Calculated properties

At the VASP (r²SCAN) level, Ge-doped GaAs (2×10¹³ cm⁻³) under +0.48% strain (remark: the next with an even envelope) shows a level spacing ΔE (ground to next level) of 19.3 meV.

According to r²SCAN+rVV10, LiBC (space group P6_3/mmc, no. 194) has a theoretical smallest direct gap of 1.60 eV.

According to r²SCAN+rVV10, a (11-20)-oriented Pt2Ba surface (space group P6/mmm, no. 191) has a specific surface energy of 1.4 J/m^2.

At the VASP (PBEsol, Makov-Payne) level, carbon in +0.6%-strained Al16Ga30In2N48 shows an ε(+/−) depth of -0.417 eV, a U (correlation energy) of 0.905 eV and a vertical ionization energy of the defect of 0.595 eV.